| crystal | symmetry | functional | result |
|---|---|---|---|
| CrLiGe2O6 | C2/c | r2SCAN+U | mean Cr spin magnetic moment including the spin polarization it induces 3 μ_B |
| CaZnMn(AsO4)2(OH)·H2O | P1 | r2SCAN+U | mean Mn spin magnetic moment including the spin polarization it induces 4 μ_B |
| FeFrSe2 | C2/c | r2SCAN | mean Fe spin magnetic moment including the spin polarization it induces 4.22 μ_B |
| C16H12MnN8 | C2/c | r2SCAN+rVV10 | mean Mn spin magnetic moment including the spin polarization it induces 5 μ_B |